crystalline Ta3MoC4 on amorphous ZrO2 with 4.5 O/nm² between them by r2SCAN (remark: a learned potential made the glass; this method failed its lab check) → effective work function 5.293 eV